Computed values

Crystal; Case; Functional; Minimum Te-H distance [Å]
gaseous TeHEt⁻; doublet, in loosely held pieces, anion of: ethylhydridotellurium; ωB97X-D3(BJ); 1.661